We ran optB88-vdW//r2SCAN+rVV10 on the reaction O-H* + Y(MeCp)3 → O-Y(MeCp)2* + MeCpH (Y(MeCp)3 = tris(methylcyclopentadienyl)yttrium) at a full inhibitor layer of (dimethylamino)trimethylsilane (bound by SiMe3(NMe2) + H* → SiC3H9* + C2H7N; 2.5 per nm²) on amorphous HfO₂ with 6.7×10¹⁴ OH/cm² (1.19 nm² periodic slab model) (remark: not checked against measurements; a surface atom is drawn up, over an unknown barrier; one patch of a glass that a learned potential made) and found that its reaction energy (from the separated reactants to the adsorbed products) is 0.51 eV and its reaction energy (from the separated reactants to the separated products) is 1.33 eV.